Calculated properties

Sn3PbO4, isolated sheet
functional: PBE
remark: doubtful: it includes the strain energy of another functional's geometry
enthalpy of formation: -1.20 eV atom⁻¹

BaCdPF(100) surface (#129), 4.3 Å thin film
functional: BLYP
remark: doubtful: it includes the strain energy of another functional's geometry
specific surface energy: 0.52 J/m²

LaB6 (#221), carbon incorporated on the boron sublattice, substitution level 1/24
functional: PBEsol
substitution energy: 1.36 eV

YAuCu4 (F-43m), neutral Y-on-Cu antisite, 24-atom cell, from the pure elements
functional: PBE
defect formation energy: 1.27 eV

ZrTaMo(010) surface (#65), 6.9 Å thin film
functional: SevenNet-l3i5 (machine-learned potential)
specific surface energy: 1.54 J/m²

LuCu5 (#119), neutral lutetium-on-copper antisite defect (6-fold site), -2% biaxial strain in the (001) plane, 24-atom supercell
functional: BLYP
density of electronic states g(E) within roughly 0.4 eV on either side of the Fermi level: 0.386 states/eV per atom

CaMg2Sb2(0001) surface (#164), 7.5 Å thin film
functional: PBE
remark: doubtful: it includes the strain energy of another functional's geometry
specific surface energy: 0.61 J/m²

SiGe3N4O2 (#1), selenium incorporated on the nitrogen sublattice (site 2 of 4), substitution level 1/12
functional: PBE
a: 5.183 Å
b-axis lattice constant: 5.648 Å
c-axis length: 5.503 Å
average bond length at the dopant site (3 nearest neighbors): 2.398 Å
relative change in volume per atom: 4.003 %

L10 CuNi(110) surface (#123), 8.7 Å thin film
functional: r2SCAN
work function: 4.87 eV

ordered Mg0.6Zn0.4O (#12)
functional: PBEsol
elastic Debye temperature θ_D: 694.4 K

BiSc3Se2Te3S, sheet
functional: PBE
remark: doubtful
E_vac − E_VBM: 5.81 eV

ordered Hg0.8Zn0.2Te(11-20) surface (#160), 9.1 Å thin film
functional: PBEsol
E_vac − E_VBM: 4.97 eV

K4I3Cl (Im-3m)
functional: PBEsol
direction-averaged optical dielectric constant: 3.204
zero-frequency electronic refractive index (directional average): 1.790
refractive index difference n_e − n_o: 0.000

ordered Ge0.5Si0.5O2 (#113), nitrogen incorporated on the oxygen sublattice (next to 2 Ge and 1 Si), with 12.5% nitrogen
functional: PBEsol
remark: doubtful
largest local spin magnetic moment μ_spin: 0.529 Bohr magnetons

BiSeCl(001) surface (#62), 15.0 Å thin film
functional: PBEsol
mean NN distance: 2.810 Å
z_max − z_min of the slab's atomic positions: 14.39 Å
shortest interatomic distance: 2.686 Å

Sb2Te3 (#166), isolated sheet, 1L nanosheet
functional: HSE06
E_vac − E_VBM: 5.05 eV

MoSeTe, sheet
functional: PBEsol
remark: doubtful
E_vac − E_VBM: 4.90 eV

rock salt TiN(110) surface (#225), 7.4 Å thin film
functional: PBE
total DOS at the Fermi energy: 0.445 states/eV per atom

NbCo3 (P63/mmc), (0001) surface, 6.2 Å film
functional: PBEsol
density of electronic states g(E) within roughly 0.2 eV on either side of the Fermi level: 1.922 states/eV per atom

ferroelectric LiNbO3
functional: HSE06
calculated largest eigenvalue gap in the neighborhood of the Fermi level: 4.905 eV
calculated E_LUMO − E_HOMO: 4.905 eV
experiment: optical gap = 3.78 eV (single crystal, indirect, non-reduced crystal, optical absorption)

SnSb2Se2Te2 (#160), isolated sheet, 2L
functional: r2SCAN+rVV10
remark: doubtful
work function: 4.19 eV

CdCuGe (#46)
functional: PET-MAD-S 1.6 (machine-learned potential)
remark: without LO-TO splitting
highest Γ-point phonon frequency: 218 cm-1

alpha-WO3 (#129), niobium incorporated on the tungsten sublattice, substitution level 1/8
functional: PET-OMAD-S (machine-learned potential)
substitution energy: -0.20 eV

Fe2CoNi2 (Imm2)
functional: PBE
crystallographic density D_x: 8.510 g/cm³
mean NN distance: 2.489 Å
a: 2.489 Å
b-axis lattice constant: 3.573 Å
c-axis length: 12.64 Å
average bond length from Ni to its 12 closest atoms: 2.515 Å